Simulation summary

| compound | system | theory | remark | result |
|---|---|---|---|---|
| isolated neutral Cl–Bi atom pair | lowest-lying state found, measured from the free-atom dissociation limit | scalar-relativistic Hartree-Fock | not checked against measurements; lacks spin-orbit coupling, which matters here | interaction energy (1.6 Å apart) 16.18 eV; interaction energy (1.8 Å apart) 5.630 eV; interaction energy (2 Å apart) 0.885 eV; interaction energy (2.2 Å apart) -1.028 eV |
| isolated neutral He–Li atom pair | lowest-lying state found, measured from the free-atom dissociation limit | scalar-relativistic MP2 | not checked against measurements | interaction energy (1.2 Å apart) 1.421 eV; interaction energy (1.3 Å apart) 0.974 eV; interaction energy (1.4 Å apart) 0.703 eV; interaction energy (1.5 Å apart) 0.539 eV; interaction energy (1.6 Å apart) 0.436 eV; interaction energy (1.8 Å apart) 0.324 eV |
| isolated neutral Mn–As atom pair | lowest-lying state found, measured from the free-atom dissociation limit | scalar-relativistic Hartree-Fock | not checked against measurements | interaction energy (1.2 Å apart) 46.59 eV; interaction energy (1.3 Å apart) 31.26 eV; interaction energy (1.4 Å apart) 21.49 eV; interaction energy (1.5 Å apart) 15.03 eV; interaction energy (1.6 Å apart) 10.51 eV; interaction energy (1.8 Å apart) 4.721 eV |
| isolated neutral Fe–Tl atom pair | lowest-lying state found, measured from the free-atom dissociation limit | scalar-relativistic ωB97M-V | not checked against measurements | interaction energy (0.35 Å apart) 7555.9 eV; interaction energy (0.4 Å apart) 5145.9 eV; interaction energy (0.45 Å apart) 3632.0 eV; interaction energy (0.5 Å apart) 2629.4 eV; interaction energy (0.6 Å apart) 1415.1 eV; interaction energy (0.7 Å apart) 786.6 eV |